Computed values

gas-phase reaction In(NEtMe)3 → In(NHMe)(NEtMe)2 + C2H4
functional: transition-state theory on CCSD(T)//PBE0-D3(BJ)
remark: not checked against measurements
log10 of the high-pressure rate constant in s⁻¹ (200 °C): -15.2
log10 of the high-pressure rate constant in s⁻¹ (300 °C): -10.2
log10 of the high-pressure rate constant in s⁻¹ (400 °C): -6.7

wurtzite AlN in P63mc, C on N's site, charge +2, spin 1/2, about Cs symmetry, nucleus: Al with 3 N at 1.84 to 1.89 Å and 1 C at 2.30 Å, 2.3 Å from the atom with the most spin, mean of 2 alike
functional: DFT-HSE06
remark: this charge is never the stable one; the ground state is unsure
quadrupole coupling eQVzz/h of ²⁷Al: 16.8 MHz
field-gradient asymmetry η: 0.34
net spin on the atom (in its Voronoi cell): 0.052 electrons
net s spin on the atom (in its PAW sphere): 0.003 electrons
net p spin on the atom (in its PAW sphere): 0.017 electrons
net d spin on the atom (in its PAW sphere): 0.007 electrons

Hf<sub>0.5</sub>Zr<sub>0.5</sub>O<sub>2</sub> with the monoclinic P21/c structure, Ba acceptors on 3.12% of the cation sublattice, O-site vacancies (1.56%) providing charge compensation, fully relaxed Zr<sub>16</sub>Hf<sub>15</sub>BaO<sub>63</sub> supercell, one special quasi-random structure
functional: HSE06 on r²SCAN+rVV10 geometries
remark: not checked against measurements
highest filled level relative to the polar Pca21 phase's (aligned at the anions): 0.05 eV
lowest empty level relative to the polar Pca21 phase's (aligned at the anions): 0.01 eV

dissociation of gaseous TiCl into Ti and Cl atoms
functional: B2GP-PLYP-D3(BJ)//ωB97X-D3(BJ)
remark: not checked against measurements; a ground state's spin is unsure
bond dissociation energy at 0 K: 4.28 eV

w-Al<sub>0.83</sub>Sc<sub>0.17</sub>N:Lu with Lu at 8.33% of cation sites, fully relaxed Al<sub>36</sub>Sc<sub>8</sub>Lu<sub>4</sub>N<sub>48</sub> supercell, one special quasi-random structure
functional: r²SCAN+rVV10
density: 4.110 g/cm³
effective polar phonon frequency (perpendicular to c): 619 cm-1
effective polar phonon frequency (along c): 516 cm-1

NH<sub>2</sub> adlayer on the Si-terminated C49-TiSi<sub>2</sub>(021) surface (a < c < b), slab cell with a surface area of 1.36 nm²
functional: r²SCAN+rVV10//rev-vdW-DF2
remark: not checked against measurements; the surface itself rearranges; may be far too high, as forms that rebuild the surface were set aside
mean formation energy per adsorbate (16.2 per nm², against NH3(g) and H2(g)): -0.25 eV

MoSi<sub>2</sub> thermal ALD with alternating Mo(PF<sub>3</sub>)<sub>6</sub> and SiH<sub>3</sub>N(CH<sub>3</sub>)<sub>2</sub> pulses, Mo(PF<sub>3</sub>)<sub>6</sub> first, on Si-terminated tetragonal MoSi<sub>2</sub>(112), doses: 10 Pa for 2 s then 100 Pa for 10 s, with 5 s purges
functional: a mean-field microkinetic model on RPBE//rev-vdW-DF2 (worse than guessing on published processes)
remark: this model missed its lab check; saturation is unsure, as dense layers rebuild the surface; no growth of MoSi2; that may be false, as this functional puts deposition too far uphill
net Mo growth per cycle (400 °C): 0.00 atoms/nm²
net Si growth per cycle (400 °C): 0.00 atoms/nm²

amorphous multicomponent oxide with In, Ga and Zn cations in a mole ratio of 1:1:2, O atom (bonded to 3 In and 1 Zn; 3.09 Å from the defect) at an O vacancy holding two H (charge +2; as one H on metal and a hydroxyl; the missing O was bonded to 3 In and 1 Zn; nearest metals Zn at 1.9 Å, In at 2.0 Å, In at 2.3 Å, In at 2.9 Å and Zn at 3.7 Å)
functional: LAK on r²SCAN geometries
remark: such values missed their lab check; a learned potential made the glass
quadrupole coupling C_Q of ¹⁷O: -2.09 MHz

HCl-adsorbed InP(110) (surface density 4.1 HCl nm⁻², no preadsorbed species), removal of one surface atom as InCl3(g), 1.47 nm² slab cell
functional: rev-vdW-DF2//r²SCAN+rVV10
remark: not checked against measurements; an upper bound
removal energy (at the easiest site found, with any ligands taken from the surface): 3.78 eV

CdTe in F-43m, slip by 1/2[1-10] on (111), in the glide set
functional: HSE06 on r²SCAN geometries
remark: not checked against measurements; the cell has little or no gap
unstable stacking fault energy (relaxed only along the normal): 1634 mJ/m²

gas-phase dissociative ionization e⁻ + RhMe(CO)3 → Rh(CO)3 + CH3⁺ + 2 e⁻
functional: B2GP-PLYP-D3(BJ)//ωB97X-D3(BJ)
remark: not checked against measurements
thermochemical threshold energy at 0 K: 12.17 eV

reaction Co(CO)2* → Co(CO)* + CO* on Co/Si-terminated CoSi(100) precovered with 8.5 SiCl per nm², slab cell with a surface area of 1.17 nm²
functional: RPBE//rev-vdW-DF2
remark: the layer rearranges into a higher form than its reference, and a lower one may exist; the search may have missed a lower arrangement of the layer; only an estimate, as no saddle converged
activation barrier from the adsorbed reactant: 0.07 eV
reverse activation barrier from the separately adsorbed products: 1.13 eV

H-saturated Si(001)-(2×1) surface, reaction GeH3SiH3(g) + H* → GeH3* + SiH4(g) (exchange with a surface group; the molecule's Ge atom gives one of its own H atoms to the leaving group, and takes the surface's) at a surface Ge atom next to Ge, A<sub>cell</sub> = 2.36 nm²
functional: rev-vdW-DF2//r²SCAN+rVV10
remark: not checked against measurements
adsorption energy before reaction (negative if bound): -0.35 eV
reaction energy (from the separated reactants to the separated products): -0.44 eV
reaction energy (from the separated reactants to the adsorbed products, before desorption): -0.61 eV
desorption energy of the gaseous product: 0.17 eV

gaseous Rh(O)H⁻, doublet, anion of: hydridooxorhodium
functional: B2GP-PLYP-D3(BJ)//ωB97X-D3(BJ)
remark: a ground state's spin is unsure
electronic energy of the quartet relative to the doublet: 0.28 eV

interstitial H in amorphous Ga-Zn oxide (Ga:Zn = 1:1)
functional: DFT-HSE06
remark: a learned potential made the glass; probably too shallow; leaves out levels buried in the valence band
standard deviation over sites of the filled Kohn-Sham level of H (charge -1): 0.23 eV

SiH<sub>3</sub>CH<sub>3</sub>(ads) → CH<sub>3</sub>(ads) + SiH<sub>3</sub>(ads) on mixed-terminated (Ni/Si) NiSi(111)
functional: RPBE//rev-vdW-DF2
energy of the transition state relative to the gas-phase reactant: 1.66 eV

W self-diffusion in bulk bcc W
functional: RPBE
remark: the same calculation in r2SCAN missed its lab check
activation energy including any defect formation: 4.87 eV

one Ar atom on free-standing pristine graphene
functional: rev-vdW-DF2 on r²SCAN+rVV10 geometries
remark: r2SCAN+rVV10 missed its lab check on the few such cases measured
adsorption energy (in its physisorption well, negative if bound): -0.096 eV

isolated neutral P–Ag diatomic system, lowest state identified, spin-unrestricted SCF
functional: scalar-relativistic r²SCAN
expectation value of S² (0.6 Å apart): 0.00
expectation value of S² (0.7 Å apart): 0.00
expectation value of S² (0.8 Å apart): 2.01
expectation value of S² (0.9 Å apart): 2.01
expectation value of S² (1 Å apart): 2.01
expectation value of S² (1.1 Å apart): 2.01

gaseous SnCl3(StBu), name: (tert-butanethiolato)trichlorotin
functional: ωB97M-V//ωB97X-D3(BJ)
remark: not checked against measurements
vertical ionization energy: 9.55 eV
adiabatic ionization energy: 9.11 eV
vertical electron affinity: 0.76 eV
adiabatic electron affinity: 2.02 eV
anion vertical detachment energy: 3.35 eV

Si-N hydrolysis reaction, assisted by H<sub>2</sub>PO<sub>4</sub>⁻, in aqueous etching of silicon nitride (modeled as a Si(OH)<sub>3</sub>-N(SiH<sub>3</sub>)<sub>2</sub> cluster), microsolvated by 3 extra waters, 1 mol/L etchant, associative route
functional: ωB97M-V/SMD//B3LYP-D4
remark: this method missed its lab check
electronic energy of the reactant complex relative to the separated reactants: -63.1 kJ/mol
electronic energy of the first transition state relative to the separated reactants (Si-O forms): 16.2 kJ/mol
electronic energy of the intermediate relative to the separated reactants (adduct): -7.1 kJ/mol
electronic energy of the second transition state relative to the separated reactants (Si-N breaks and H transfer): -1.4 kJ/mol
electronic energy of the product complex relative to the separated reactants: -81.0 kJ/mol

otherwise H-covered 4H-SiC(000-1) with bilayer steps, reaction PH3(g) → PH2* + H* (dissociative adsorption; PH2 goes to the Si atom and H to the C atom) at an atom of a step's edge and a top atom bonded to it (bare Si and bare C), 2.62 nm² cell
functional: transition-state theory on RPBE//r²SCAN+rVV10
remark: r2SCAN+rVV10 missed its lab check on barriers
log10 of the rate of crossing the barrier in s⁻¹ (from the gas at 1 Torr, per free site, 1100 °C): 1.2
log10 of the rate of crossing the barrier in s⁻¹ (from the gas at 1 Torr, per free site, 1350 °C): 1.5
log10 of the rate of crossing the barrier in s⁻¹ (from the gas at 1 Torr, per free site, 1600 °C): 1.8

a-In-Ga-Zn-O (In:Ga:Zn = 10:1:1) containing an H_i defect
functional: DD-PBE0
remark: a learned potential made the glass; not checked against measurements; some of its traps are shallow in r2SCAN, and may ionise in a larger cell
standard deviation over sites of the energy as a hydroxyl beside two trapped electrons less that as a hydride (charge -1): 0.36 eV

surface decomposition of SiI<sub>3</sub>* to SiI<sub>2</sub>* + I* on the Si termination of TaSi<sub>2</sub>(10-12)
functional: harmonic transition-state theory on r²SCAN+rVV10//rev-vdW-DF2
remark: the same calculation in rev-vdW-DF2 missed its lab check on barriers; the surface itself rearranges
log10 of the backward rate constant in s⁻¹ (300 °C, per site at unit coverages): 7.3

the aqueous equilibrium [Al(C2H5NO2)(OH)(H2O)4]²⁺ ⇌ [Al(C2H4NO2)(OH)(H2O)3]⁺ + H2O + H⁺, ligand, in any protonation state: glycinate
functional: LC-ωPBE-D3(BJ)/SMD//B3LYP-D4 with no outer waters and a literature proton hydration energy
remark: the same calculation in ωB97M-V/SMD missed its lab check; the method's mean absolute error on like measurements is 4.1 log units
pKa at 25 °C: 0.0

OH-terminated amorphous TiO<sub>2</sub> (4.1 OH nm⁻²), tetrakis(dimethylamido)hafnium adsorbed on a full inhibitor layer of butanethiol (bound by BuSH + OH* → C4H9S* + H2O; 2.7 per nm²), less one molecule per cell,, in-plane cell area 1.46 nm²
functional: transition-state theory on optB88-vdW//r²SCAN+rVV10
remark: not checked against measurements; one patch of a glass that a learned potential made; with estimated vibrations
Arrhenius activation energy of molecular desorption (250 °C): 1.95 eV
log10 of the rate constant of molecular desorption in s⁻¹ (150 °C): -0.2
log10 of the rate constant of molecular desorption in s⁻¹ (250 °C): 4.2
log10 of the rate constant of molecular desorption in s⁻¹ (350 °C): 7.2

amorphous InGaZnO<sub>4</sub>, O atom (bonded to 2 In, 1 Ga and 1 Zn at 1.91 to 2.25 Å), pristine, quenched model 2
functional: r²SCAN with semicore states
remark: such values missed their lab check; a learned potential made the glass
quadrupole coupling C_Q of ¹⁷O: -2.50 MHz

clean RuAl(110), Cl atom (bonded to Al, and to Ru of the surface; one of 2 alike) of intact adsorbed AlCl3, adsorbate coverage of 1.00 per nm²
functional: PBEsol ΔSCF on r²SCAN+rVV10 geometries
remark: its lab check passed, but had no case like this; at best metastable, as a reacted form is lower
core-level Cl 2p3/2 binding energy (from the Fermi level, calibrated to one measured line): 198.92 eV

polar orthorhombic ZrO<sub>2</sub> (space group 29) with cation-site La at 6.25% and compensating O vacancies on 1.56% of the O sublattice, (111)-oriented film, ε = -2% (biaxial), one Zr<sub>30</sub>La<sub>2</sub>O<sub>63</sub> special quasirandom structure, monodomain, x1 along the long cell axis, x3 along P referenced to fluorite
functional: r²SCAN+rVV10
remark: not checked against measurements
piezoelectric constant d33,f of a clamped film (along its normal): -8.20 pm/V

an extra N atom in amorphous WN, mean over cells, without zero-point energy
functional: RPBE on rescaled r²SCAN geometries
remark: not checked against measurements; a cell of the glass isn't fully settled; a learned potential made the glass
solution energy at the most stable site (per atom, from N2 gas): -0.08 eV

H_i defect in amorphous In-Ga oxide, cation ratio In:Ga = 3:1, E<sub>F</sub> at CBM, ½H<sub>2</sub> as reference state, 180-atom structure no. 7
functional: DFT-HSE06
remark: a learned potential made the glass; not checked against measurements; the trap may ionise in a larger cell; includes a lasting rearrangement of the glass
formation energy at the most stable site (charge -1, as a hydroxyl beside two trapped electrons): 0.54 eV

gaseous SiI3N(CH3)2, 10 Pa diluted in 100 Pa N<sub>2</sub>
functional: unimolecular rate theory on PBE0-D3(BJ)
remark: the same calculation in ωB97M-V missed its lab check on main-group rates
log10 of an upper bound on the total one-step unimolecular decomposition rate in s⁻¹ (100 °C): -21.4
log10 of an upper bound on the total one-step unimolecular decomposition rate in s⁻¹ (200 °C): -13.2
log10 of an upper bound on the total one-step unimolecular decomposition rate in s⁻¹ (300 °C): -7.9
log10 of an upper bound on the total one-step unimolecular decomposition rate in s⁻¹ (400 °C): -4.1
temperature at which an upper bound on the total one-step unimolecular decomposition rate reaches 0.01 s⁻¹: 475 °C